| crystal | symmetry | case | method | result |
|---|---|---|---|---|
| cubic Mo2Co | Fm-3m | at a pressure of 3 GPa | PBE | density of states within about 0.2 eV of the Fermi level 1.227 states/eV per atom; mean Fermi velocity 3.458 10⁵ m/s |
| rhombohedral ordered Zr0.5Ti0.5N | R-3m | - | BLYP | density of states within about 0.2 eV of the Fermi level 0.395 states/eV per atom |
| monoclinic In3AuSn | Cm | uniaxial strain ∥ [010]: -3%, transverse dimensions constant | PBE | density of states within about 0.2 eV of the Fermi level 0.427 states/eV per atom; energy relative to the unstrained cell 4.084 meV/atom; uniaxial stress, positive in tension -1.585 GPa |
| CoPdTe4 | P2/m | - | r²SCAN | density of states within about 0.2 eV of the Fermi level 0.339 states/eV per atom |